First-principles data

* Ge11C (C2): r2SCAN lattice constant a 8.156 Å, lattice constant b 8.081 Å, lattice constant c 6.990 Å
* Hf₅Fe₄Ga (P4/mmm, no. 123): r2SCAN (remark: doubtful) formation energy -0.19 eV/atom
* Be12Ti (I4/mmm), Sc substituting for Ti, 1 in 4: r2SCAN lattice constant a 7.370 Å, lattice constant c 4.155 Å, mean distance from the doped site to its 20 nearest neighbours 2.716 Å, change in volume per atom 1.339 %
* (100)-oriented Ag₇Al surface (I4/mmm, no. 139), 6.1-Å-thick slab: HSE06 work function 4.18 eV
* Sc3Zr (P4/mmm), (110) surface, 11.3 Å film: r2SCAN density of states within about 0.2 eV of the Fermi level 1.696 states/eV per atom
* (001)-oriented rock-salt NaH surface, 7.2-Å-thick slab: HSE06@PBE calculated smallest direct gap 5.227 eV
* (010)-oriented Au₂Ag₃ surface (Immm, no. 71), 6.1-Å-thick slab: r2SCAN work function 4.54 eV
* TaMo₃Se₆Te₂ (P3m1, no. 156), Bi substitutional on Se (Bi_{Se}) (site 1 of 6), site fraction 1/18: rVV10 density of states within about 0.4 eV of the Fermi level 0.430 states/eV per atom, spin polarisation near the Fermi level -0.59 %, net spin moment of the cell 0.837 μB, largest spin moment on one atom 0.133 μB